Relaxed structures from a DFT study of the etch step (*Ge)GeH3 + H(g) → *Ge• + GeH4(g) (H• breaking the last Ge-Ge back bond) on Ge(111), with one H on each top Ge atom

They can include metastable forms and reference structures, such as a clean host or a free molecule. Learned potentials proposed many of the starting structures, and made any amorphous part.

A slab (Ge55H20), relaxed in r2SCAN+rVV10 with the first 27 atoms held:
75
Lattice="11.9997 0 0 -5.9999 10.3921 0 0 0 25" pbc="T T F"
H 0 0 6
H 4 0 6
H 8 0 6
H -2 3.464 6
H 2 3.464 6
H 6 3.464 6
H -4 6.928 6
H 0 6.928 6
H 4 6.928 6
Ge 0 0 7.541
Ge 4 0 7.541
Ge 8 0 7.541
Ge -2 3.464 7.541
Ge 2 3.464 7.541
Ge 6 3.464 7.541
Ge -4 6.928 7.541
Ge 0 6.928 7.541
Ge 4 6.928 7.541
Ge 0 2.309 8.358
Ge 4 2.309 8.358
Ge 8 2.309 8.358
Ge -2 5.773 8.358
Ge 2 5.773 8.358
Ge 6 5.773 8.358
Ge -4 9.237 8.358
Ge 0 9.237 8.358
Ge 4 9.237 8.358
Ge 0.002 2.308 10.795
Ge 4.002 2.307 10.794
Ge 8.002 2.308 10.795
Ge -1.998 5.772 10.795
Ge 2.002 5.771 10.794
Ge 6.002 5.772 10.794
Ge -3.997 9.236 10.794
Ge 0.001 9.236 10.794
Ge 4.002 9.236 10.794
Ge 2.003 1.152 11.611
Ge 6.003 1.152 11.611
Ge 10.003 1.152 11.614
Ge 0.003 4.616 11.613
Ge 4.003 4.615 11.61
Ge 8.003 4.616 11.613
Ge -1.996 8.08 11.611
Ge 2.003 8.08 11.609
Ge 6.004 8.081 11.61
Ge 4.004 4.619 14.05
Ge 2.008 8.077 14.049
Ge 6.001 8.077 14.05
Ge 2.004 1.151 14.05
Ge 6.004 1.151 14.05
Ge 10.004 1.151 14.054
Ge 0.004 4.615 14.054
Ge 8.004 4.615 14.054
Ge -1.995 8.08 14.05
Ge -1.994 3.46 14.836
Ge 2.006 3.459 14.834
Ge 6.004 3.46 14.835
Ge -3.994 6.925 14.834
Ge 0.007 6.925 14.834
Ge -5.994 10.386 14.835
Ge -1.994 10.388 14.832
Ge 2.005 10.387 14.834
Ge 4.006 6.924 14.857
H -1.992 3.458 16.378
H 2.007 3.452 16.376
H 6.005 3.455 16.377
H -3.986 6.926 16.375
H 0.007 6.926 16.377
H -5.989 10.385 16.377
H -1.992 10.387 16.374
H 2.003 10.39 16.376
Ge 4.012 6.921 17.278
H 2.858 6.071 17.805
H 5.325 6.345 17.799
H 3.855 8.344 17.804

A slab (Ge55H20), relaxed in r2SCAN+rVV10 with the first 27 atoms held:
75
Lattice="11.9997 0 0 -5.9999 10.3921 0 0 0 25" pbc="T T F"
H 0 0 6
H 4 0 6
H 8 0 6
H -2 3.464 6
H 2 3.464 6
H 6 3.464 6
H -4 6.928 6
H 0 6.928 6
H 4 6.928 6
Ge 0 0 7.541
Ge 4 0 7.541
Ge 8 0 7.541
Ge -2 3.464 7.541
Ge 2 3.464 7.541
Ge 6 3.464 7.541
Ge -4 6.928 7.541
Ge 0 6.928 7.541
Ge 4 6.928 7.541
Ge 0 2.309 8.358
Ge 4 2.309 8.358
Ge 8 2.309 8.358
Ge -2 5.773 8.358
Ge 2 5.773 8.358
Ge 6 5.773 8.358
Ge -4 9.237 8.358
Ge 0 9.237 8.358
Ge 4 9.237 8.358
Ge 0.002 2.308 10.794
Ge 4.002 2.307 10.794
Ge 8.002 2.308 10.794
Ge -1.998 5.772 10.794
Ge 2.002 5.771 10.794
Ge 6.002 5.772 10.794
Ge -3.997 9.237 10.794
Ge 0.001 9.236 10.794
Ge 4.002 9.236 10.794
Ge 2.004 1.153 11.612
Ge 6.004 1.152 11.612
Ge 10.003 1.152 11.612
Ge 0.004 4.616 11.612
Ge 4.004 4.616 11.61
Ge 8.003 4.617 11.612
Ge -1.997 8.08 11.612
Ge 2.003 8.08 11.609
Ge 6.004 8.081 11.609
Ge 4.005 4.62 14.05
Ge 2.009 8.076 14.049
Ge 6 8.077 14.049
Ge 2.005 1.151 14.052
Ge 6.006 1.151 14.052
Ge 10.005 1.151 14.052
Ge 0.005 4.615 14.051
Ge 8.004 4.615 14.052
Ge -1.995 8.079 14.052
Ge -1.994 3.46 14.834
Ge 2.007 3.462 14.834
Ge 6.005 3.46 14.834
Ge -3.996 6.924 14.833
Ge 0.007 6.924 14.834
Ge -5.994 10.386 14.835
Ge -1.993 10.388 14.834
Ge 2.007 10.385 14.834
Ge 4.006 6.924 14.861
H -1.992 3.459 16.376
H 2.009 3.464 16.377
H 6.012 3.455 16.376
H -3.997 6.921 16.376
H 0.004 6.92 16.376
H -5.991 10.391 16.377
H -1.991 10.387 16.376
H 2.013 10.381 16.377
Ge 4.011 6.923 17.288
H 4.4 5.544 17.814
H 2.622 7.274 17.815
H 5.011 7.949 17.814

A slab (Ge55H20), relaxed in r2SCAN+rVV10 with the first 27 atoms held:
75
Lattice="11.9997 0 0 -5.9999 10.3921 0 0 0 27.5" pbc="T T F"
H 0 0 6
H 4 0 6
H 8 0 6
H -2 3.464 6
H 2 3.464 6
H 6 3.464 6
H -4 6.928 6
H 0 6.928 6
H 4 6.928 6
Ge 0 0 7.541
Ge 4 0 7.541
Ge 8 0 7.541
Ge -2 3.464 7.541
Ge 2 3.464 7.541
Ge 6 3.464 7.541
Ge -4 6.928 7.541
Ge 0 6.928 7.541
Ge 4 6.928 7.541
Ge 0 2.309 8.358
Ge 4 2.309 8.358
Ge 8 2.309 8.358
Ge -2 5.773 8.358
Ge 2 5.773 8.358
Ge 6 5.773 8.358
Ge -4 9.237 8.358
Ge 0 9.237 8.358
Ge 4 9.237 8.358
Ge 0.002 2.308 10.795
Ge 4.002 2.307 10.793
Ge 8.002 2.308 10.795
Ge -1.998 5.772 10.795
Ge 2.002 5.772 10.794
Ge 6.002 5.772 10.794
Ge -3.997 9.236 10.794
Ge 0.002 9.236 10.794
Ge 4.002 9.236 10.794
Ge 2.003 1.152 11.61
Ge 6.003 1.153 11.61
Ge 10.003 1.152 11.613
Ge 0.004 4.617 11.613
Ge 4.003 4.616 11.609
Ge 8.003 4.617 11.613
Ge -1.996 8.081 11.61
Ge 2.003 8.081 11.609
Ge 6.004 8.081 11.609
Ge 2.005 1.151 14.05
Ge 6.006 1.151 14.049
Ge 4.005 4.619 14.049
Ge -1.994 8.08 14.049
Ge 2.009 8.078 14.049
Ge 6.002 8.078 14.049
Ge 10.005 1.151 14.054
Ge 0.005 4.616 14.053
Ge 8.004 4.616 14.053
Ge -1.994 3.46 14.835
Ge 2.007 3.46 14.833
Ge 6.005 3.46 14.834
Ge -3.994 6.925 14.833
Ge 0.007 6.925 14.833
Ge -5.993 10.387 14.835
Ge -1.993 10.388 14.831
Ge 2.006 10.387 14.834
Ge 4.007 6.924 14.856
H -1.991 3.459 16.377
H 2.008 3.453 16.375
H 6.007 3.454 16.376
H -3.985 6.926 16.375
H 0.007 6.926 16.376
H -5.988 10.386 16.377
H -1.991 10.387 16.373
H 2.004 10.389 16.376
Ge 4.014 6.921 17.277
H 2.846 6.092 17.804
H 5.317 6.322 17.797
H 3.883 8.348 17.802

A slab (Ge55H21, net moment 1 μB), relaxed in r2SCAN+rVV10 with the first 27 atoms held:
76
Lattice="11.9997 0 0 -5.9999 10.3921 0 0 0 27.5" pbc="T T F"
H 0 0 6
H 4 0 6
H 8 0 6
H -2 3.464 6
H 2 3.464 6
H 6 3.464 6
H -4 6.928 6
H 0 6.928 6
H 4 6.928 6
Ge 0 0 7.541
Ge 4 0 7.541
Ge 8 0 7.541
Ge -2 3.464 7.541
Ge 2 3.464 7.541
Ge 6 3.464 7.541
Ge -4 6.928 7.541
Ge 0 6.928 7.541
Ge 4 6.928 7.541
Ge 0 2.309 8.358
Ge 4 2.309 8.358
Ge 8 2.309 8.358
Ge -2 5.773 8.358
Ge 2 5.773 8.358
Ge 6 5.773 8.358
Ge -4 9.237 8.358
Ge 0 9.237 8.358
Ge 4 9.237 8.358
Ge 0.002 2.308 10.795
Ge 4.002 2.305 10.792
Ge 8.002 2.308 10.795
Ge -1.998 5.772 10.795
Ge 2.002 5.772 10.797
Ge 6.001 5.772 10.797
Ge -3.995 9.238 10.792
Ge -0.002 9.238 10.792
Ge 4.002 9.236 10.797
Ge 2.004 1.152 11.611
Ge 6.003 1.153 11.61
Ge 10.003 1.153 11.613
Ge 0.003 4.617 11.613
Ge 4.003 4.615 11.609
Ge 8.003 4.617 11.613
Ge -1.997 8.081 11.61
Ge 2.002 8.081 11.61
Ge 6.005 8.081 11.609
Ge 2.004 1.152 14.05
Ge 6.005 1.152 14.049
Ge -1.995 8.079 14.049
Ge 10.005 1.151 14.054
Ge 0.006 4.616 14.054
Ge 4.005 4.619 14.06
Ge 8.004 4.616 14.054
Ge 2.007 8.078 14.061
Ge 6.001 8.078 14.06
Ge -1.994 3.46 14.833
Ge 2.007 3.459 14.835
Ge 6.006 3.459 14.835
Ge -3.993 6.925 14.835
Ge 0.005 6.925 14.835
Ge 4.006 6.924 14.843
Ge -5.992 10.388 14.835
Ge -1.994 10.388 14.83
Ge 2.005 10.389 14.835
H 0.014 0.001 16.377
H 8.002 0.002 16.377
H -1.992 3.459 16.376
H 2.006 3.451 16.377
H 6.01 3.451 16.377
H -3.984 6.925 16.377
H -0.002 6.925 16.377
H -1.991 10.387 16.372
H 2.711 6.256 17.935
H 3.962 8.406 17.921
H 5.199 6.248 17.975
Ge 3.949 6.978 18.448
H 3.924 7.003 19.973
